{"compound": "Al2O3 (amorphous, 7.2 surface OH per nm²)", "system": "B atom (in B2H6; bonded to 4 H) of reacted B2H6 (rearranged), surface coverage 0.90 nm⁻²", "method": "r2SCAN+rVV10", "remark": "one small patch, and a learned potential made the glass; the surface is metastable, as it has a lower form; other products may be lower", "smallest bond length d(B–H) [Å]": 1.21, "maximum B–H bond length [Å]": 1.29, "vertical distance above the highest heavy atom of the adsorbate-free surface [Å]": 0.4}
{"compound": "pristine ruthenium (0001) substrate", "system": "B atom (in B2H5; bonded to 3 H and B, and to 2 Ru of the surface) of reacted B2H6 (split into B2H5 (on Ru) and H (on Ru)), surface coverage 0.99 nm⁻²", "method": "r2SCAN+rVV10", "remark": "other products may be lower", "smallest bond length d(B–H) [Å]": 1.20, "maximum B–H bond length [Å]": 1.43, "interatomic distance between bonded B atoms [Å]": 1.86, "shortest B–Ru_surf bond distance [Å]": 2.15, "max. B-Ru bond length (adsorbate-substrate) [Å]": 2.34, "vertical distance above the highest heavy atom of the adsorbate-free surface [Å]": 1.9}
{"compound": "clean NiSi(010) surface (indexed in Pnma with b as the shortest axis)", "system": "B atom (bonded to 4 H and B) of intact adsorbed B2H6, surface coverage 0.89 nm⁻²", "method": "r2SCAN+rVV10", "remark": "the thin slab distorts; the surface is metastable, as it has a lower form; at best metastable, as a reacted form is lower; a bond of the surface opens", "smallest bond length d(B–H) [Å]": 1.19, "maximum B–H bond length [Å]": 1.31, "interatomic distance between bonded B atoms [Å]": 1.78, "vertical distance above the highest heavy atom of the adsorbate-free surface [Å]": 3.5}
{"compound": "bare C54-TiSi2(001)", "system": "B atom (in B2H6; bonded to 4 H, and to Ti of the surface) of reacted B2H6 (rearranged), coverage 0.64 per nm²", "method": "r2SCAN+rVV10", "remark": "the thin slab distorts; the surface is metastable, as it has a lower form; other products may be lower", "smallest bond length d(B–H) [Å]": 1.19, "maximum B–H bond length [Å]": 1.32, "B–Ti(surf) bond length [Å]": 2.49, "vertical distance above the highest heavy atom of the adsorbate-free surface [Å]": 2.5}